Task: estimate the HSE06 on r2SCAN geometries result for a Ga atom (with a share of the trapped electrons; neighbours O at 1.91, 1.91 and 2.01 Å; nearest metal In at 2.86 Å; 1.44 Å from the defect) at an O vacancy with one H 2.9 Å away (charge -1; as H on metal; the missing O was bonded to 2 In, 1 Ga and 1 Zn; the metals nearest to the vacant site are Ga at 1.4 Å, In at 2.0 Å, In at 2.2 Å, Zn at 2.4 Å and Ga at 3.2 Å) in amorphous indium gallium zinc oxide with an atomic ratio of In:Ga:Zn = 3:1:1 (remark: such values missed their lab check; a learned potential made the glass; the structure isn't a minimum in HSE06; it may ionize in a larger cell; metals trap two of the electrons, and in HSE06 such forms are almost never as stable as charge +1).
Answer: quadrupole coupling C_Q of ⁷¹Ga -25.5 MHz and field-gradient asymmetry η 0.68